According to revTPSS, hexagonal CdMg3O4 [P-6m2] has a formation energy of -2.19 eV/atom.
At the DFT (LDA) level, hexagonal SiTiZr [P-62m] (remark: doubtful: it includes the strain energy of another functional's geometry) shows a formation energy of -0.84 eV/atom.
According to DFT-r2SCAN, orthorhombic SSeSi [I2_12_12_1] has a formation energy of -0.62 eV/atom.
According to rVV10, triclinic Hf2S5Sn2Te3 [P1] (remark: doubtful: it relaxed to a cell whose proportions differ from the given one's by over 8%) has a formation energy of -0.80 eV/atom.
According to DFT (LDA), orthorhombic CdPb3Sn2Te6 [Amm2] (remark: doubtful: it includes the strain energy of another functional's geometry) has a formation energy of -0.28 eV/atom.
At the DFT-HSE06 level, tetragonal AgK2O2Rb3Te [P-4m2] shows a formation energy of -1.01 eV/atom.
At the r2SCAN+D3(BJ) level, monoclinic Al2BrClSe2 [Cm] shows a formation energy of -1.28 eV/atom.
According to DFT-PBEsol, orthorhombic Ca4SeTe3 [Cmmm] has a formation energy of -1.74 eV/atom.